Computed values

Compound	Space group	Method	Formation energy from the elements [eV per atom]
Nb3TiO8	Cmmm	DFT (r2SCAN)	-2.9
TiTa₃C₄	Cmmm, no. 65	BLYP	-0.8